DFT results

Task: estimate the optB86b-vdW on r2SCAN geometries result for Li migration by the vacancy mechanism in TiC [Fm-3m] (on Ti's site, paired with a vacancy of Ti) (remark: not checked against measurements; a lower path may be missing; activation energies built on it missed their lab check).
Answer: activation energy for migration in three dimensions 5.17 eV and E_saddle,max (solute hops) − E_min (solute–vacancy pair) 4.74 eV

Q: What does DFT-PBEsol give for wurtzite ZnS with Mg on 50% of the cation sites (stress-free, one quasi-random Zn24Mg24S48 cell, lowest unconstrained path found for polarization reversal in 48 formula units) (remark: not checked against measurements)?
A: The polarization reversal barrier is 62.0 meV per formula unit.

Task: estimate the rev-vdW-DF2 result for a 6-atom Pt cluster on hydroxylated monoclinic HfO2(-111), with 2.3 terminal OH and 2.3 bridging OH per nm² (most favorable adsorption geometry found, cluster unreacted with the surface) (remark: the same calculation in r2SCAN+rVV10 missed its lab check; rests on an intact structure that is metastable against reacting with the surface; the program warned about an electronic state).
Answer: cohesive energy per atom of the adsorbed cluster, including its bonding to the surface, vs. free atoms (positive = bound) 4.23 eV

Task: estimate the DFT (r2SCAN) result for the Fe_{Ga}–N_{i} center in gallium(III) nitride (GaN) (total magnetic moment 4 μB for q = 0 and 3 μB for q = -1) (remark: such barriers missed their lab check, and real ones can be far lower).
Answer: electron capture barrier E_b (classical, CCD, initial charge state q = 0) 0.22 eV, non-radiative electron-capture barrier by Marcus theory, starting from charge state 0 0.12 eV and Marcus barrier for valence-band hole capture by the -1 charge state 1.12 eV

Task: estimate the hybrid DFT (HSE06) result for the point defect Ag_{i} in wurtzite beryllia [P6_3mc, #186] (remark: a lower state may be missing; the carriers may be the host's own; less sure for a partly filled d or f shell; the host's gap may be too narrow; this method missed its lab check).
Answer: (+2/+1) defect level above the top of the valence band 1.49 eV and (+2/+1) defect level below the bottom of the conduction band 8.07 eV

Q: What does RPBE//rev-vdW-DF2 give for the reaction MoO2Cl2* + SiI3* → MoO2Cl* + SiClI3* on Si-terminated hexagonal MoSi2(10-11) (remark: this method puts whole depositions too far uphill; the surface itself rearranges; an adsorbate has partly split)?
A: The ΔE_rxn (species adsorbed separately) is 0.17 eV.

Task: estimate the r2SCAN on HSE06 geometries result for the N_{O}–W_{Hf} center in hafnium zirconate (HfZrO4) [Pc, #7] (polar orthorhombic phase, Hf and Zr in alternate (001) planes, charge 0, spin 1/2, on the O site with 2 Hf and 1 Zr at a mean 2.11 Å, about C1 symmetry, nucleus: Zr with 7 O at 2.04 to 2.28 Å, 3.4 Å from the atom with the most spin) (remark: hardly checked against measurements for such a metal; the isotropic part lacks core polarization; in a test radical the isotropic part was over 25% off the all-electron value).
Answer: axial hyperfine parameter b of ⁹¹Zr (defined by A∥ = a + 2b) -0.72 MHz

Task: estimate the RPBE//rev-vdW-DF2 result for Ir(hfac)(CO)2 adsorbed on Ir(211) precovered with 5.5 O per nm² (1.82 nm² cell, hfac: hexafluoroacetylacetonate) (remark: the same calculation in rev-vdW-DF2 missed its lab check on clean surfaces; the layer rearranges into a higher form than its reference, and a lower one may exist; the search may have missed a lower arrangement of the layer).
Answer: E_ads (negative if bound) 1.43 eV